Simulation summary

Si3GeN4O2 (P1); PBE+D3 (remark: doubtful: it includes the strain energy of another functional's geometry); energy of mixing from Si2N2O and Ge2N2O in the Cmc21 structure: 2.842 meV/atom